PdRhHfSc in F-43m
functional: r²SCAN
plasma frequency ωp: 5.68 eV
Fermi velocity vF (rms): 5.50 ×10⁵ m/s
ρλ: 8.78 ×10⁻¹⁶ Ω m²

Zn4AuCa2Si3 in P-4m2
functional: r²SCAN
plasma frequency ωp: 4.51 eV
Fermi velocity vF (rms): 7.80 ×10⁵ m/s
ρλ: 20.8 ×10⁻¹⁶ Ω m²
ωp,min: 2.44 eV
maximum plasma energy ħω_p: 5.25 eV
product of resistivity and electron mean free path along the most favourable axis: 15.9 ×10⁻¹⁶ Ω m²